| Compound | Space group | Case | Theory | Remark | Result |
|---|---|---|---|---|---|
| Ta4VMo | - | thin (110)-oriented layer, ca. 9 Å thick, outermost vanadium exchanged for niobium | PBEsol | - | DOS near EF (about ±0.2 eV) 1.075 states/eV per atom |
| orthorhombic Ra2PdO3 | Immm, No. 71 | - | HSE06 | - | calculated min. direct gap 2.029 eV |
| pucherite (bismuth orthovanadate) | - | (010) surface, 11.9 Å thick film | r2SCAN | - | conduction band minimum below the vacuum level 4.8 eV |
| tetragonal RhPd4Ni4 | I4/mmm, No. 139 | - | HSE12 | - | magnetic moment per atom 0.7 μ_B/atom |
| tetragonal LaNi4Zn2 | I4/mmm, No. 139 | - | MACE-MPA-0 (machine-learned potential) | - | K0 105 GPa |
| orthorhombic BaAg2GeSe4 | I222, No. 23 | point defect Sn(Ge), sublattice concentration 1/4 | r2SCAN | - | unit cell dimension a 7.067 Å; b-axis length 7.445 Å; lattice parameter c 8.369 Å; doped-site bond distance d_avg, averaged over the 4 nearest neighbours 2.530 Å; ΔV/V (per-atom volumes) 1.483 % |
| (100) tetragonal RuNbO4 surface | P-42_1m, No. 113 | 4.8 Å thick film | r2SCAN | - | E_surf 1.5 J/m2 |
| ZrV2B2 | I4/mmm | - | PBEsol | - | DOS near EF (about ±0.4 eV) 0.517 states/eV per atom |
| hexagonal Ta4SnC2P | P-6m2, No. 187 | - | vdW-DF2 | doubtful: it includes the strain energy of another functional's geometry | formation energy from the elements -0.4 eV per atom |
| orthorhombic Sr2Rh5Zn5 | Pmmm, No. 47 | neutral point defect Ar(i), 24-atom host supercell, chemical potentials taken from the elemental phases | MACE-MPA-0 (machine-learned potential) | - | defect formation energy 0.1 eV |
| (001) monoclinic ordered Ga0.5Al0.5P surface | P2/m, No. 10 | 6.5 Å thick film | LDA | - | ionisation energy 5.7 eV |
| (100) tetragonal Cs2TcBr4I2 surface | I4/mmm, No. 139 | 7.8 Å thick film | rev-vdW-DF2 | - | DOS near EF (about ±0.2 eV) 1.573 states/eV per atom |